α-cristobalite SiO2(101) surface with 4.9 single silanol groups per nm², band of the symmetric Hf-Cl stretch of Cl bonded to Hf (mixed with the skeletal bend at Hf bonded to three Cl and three O; one mode per cell) at the reacting site after the step Ta-O-H* + HfCl4 → Ta-O-HfCl3* + HCl (earlier: TaCl5 binds at O-H and loses Cl as HCl, then H2O replaces the grafted group's Cl with OH, releasing HCl (four times)), 1.6 nm² supercell by DFT-PBEsol (remark: not checked against measurements; the product may have lower forms; less sure, as it couples to atoms that were held) → IR intensity per cell with the field normal to the surface 2.9 km/mol